## trigonal PdNiIn₂Bi (P3m1)
GGA-PBEsol results
lowest optical phonon frequency at Γ (imaginary shown as negative): 65.40 cm^-1

## tetragonal AgNi₂AlTe₄ (I4̄2m)
r²SCAN results
volume: 26.5 Å³ per atom

## trirutile Ta₂VO₆, (001) in-plane biaxial strain of +3%
SCAN results
remark: not the ground state
strong-absorption edge at α = 10 × 10⁴ cm⁻¹: 1.470 eV
R at 589 nm: 20.50 %
index of refraction at 589 nm: 2.244
imaginary part of the refractive index at 589 nm: 0.876
index of refraction at 193 nm: 2.177
imaginary part of the refractive index at 193 nm: 1.273

## tetragonal SrMnCdP (P4/nmm), fixed SrMnZnP cell
GGA-PBEsol results
density of states within about 0.2 eV of the Fermi energy: 0.529 states/eV per atom
DOS spin polarization near EF: -7.72 %
maximum local spin moment: 1.386 μB

## chalcopyrite zinc silicon phosphide (I4̄2d)
r²SCAN results
volume: 18.9 Å³ per atom

## Mg2Cd2ZnS5 (R3m)
r2SCANh results
calculated smallest valence-to-conduction band gap at the same k-point: 2.399 eV

## Ti2TaMoNi2 (P4mm)
PET-OMat-S (machine-learned potential) results
bulk elastic modulus: 164 GPa

## rhombohedral MoCo₃Si₄ (R3)
LAK results
calculated band-gap energy: 0.00 eV